amorphous SiO2 with a surface OH density of 4.1 nm⁻², Si atom (in C6H16NSi; bonded to 2 H and N, and to O of the surface) of reacted SiH3(NiPr2) (split into C6H16NSi (on O) and H (on Si)), coverage 0.69 per nm²; HSE06 ΔSCF on r2SCAN+rVV10 geometries (remark: not checked against measurements; one small patch, and a learned potential made the glass; the surface is metastable, as it has a lower form; other products may be lower); core-level Si 2p3/2 binding-energy shift (relative to Si bonded to 3 H and N in gaseous SiH3(NiPr2)) 1.12 eV